Q: What does DFT-PBE give for a rutile TiO2(100) slab (space group P4_2/mnm) (11.6 Å film)?
A: The CBM depth below vacuum is 5.55 eV.
Experiment gives TiO2 (rutile, P42/mnm) an electron affinity of 3.9 eV (approximate).

Task: estimate the PBE+D3(BJ) result for an InGa2AlP4(010) slab (space group Cm) (5.9 Å film).
Answer: CBM depth below vacuum 4.86 eV